Simulation summary

[GGA-PBEsol] V2Nb2CN3 (Pmm2): Debye temperature from elastic constants = 834.1 K
[GGA-PBEsol] NiO3Zr (R-3, no. 148): Debye temperature from elastic constants = 479.9 K
[rev-vdW-DF2] GaLiS2 (I-42d, no. 122): Debye temperature from elastic constants = 332.7 K
[GGA-PBEsol] Cd3S2Se4Zn3 (P3m1, no. 156): Debye temperature from elastic constants = 230.4 K
[GGA-PBEsol] Lu2N (R-3m, no. 166): Debye temperature from elastic constants = 277.4 K
[GGA-PBEsol] AuCa2Cu (P4/mmm, no. 123): Debye temperature from elastic constants = 223.5 K
[r²SCAN] Ca2ISb (R-3m, no. 166): Debye temperature from elastic constants = 204.6 K
[GGA-PBEsol] Pb2S3SeSn2 (Cm, no. 8): Debye temperature from elastic constants = 240.5 K
[GGA-PBEsol] N2SiZn (R3m, no. 160): Debye temperature from elastic constants = 666.2 K
[GGA-PBEsol] AgO2Sr (P4/mmm, no. 123): Debye temperature from elastic constants = 390.1 K
[GGA-PBEsol] Ta5Mo3 (Cmmm): Debye temperature from elastic constants = 297.3 K
[GGA-PBEsol] AgAlSc (P-6m2, no. 187): Debye temperature from elastic constants = 388.6 K
[HSE] Al4CuGaO8 (R3m, no. 160): Debye temperature from elastic constants = 705.0 K
[PET-OMAD-S (machine-learned potential)] MgBeSe2 (P-4m2): Debye temperature from elastic constants = 312.3 K
[MACE-MPA-0+D3(BJ) (machine-learned potential)] Al3As2Sb (Imm2, no. 44): Debye temperature from elastic constants = 321.9 K
[PET-OMat-S (machine-learned potential)] Hf2Ni6Sc3Zr (C2/m, no. 12): Debye temperature from elastic constants = 289.1 K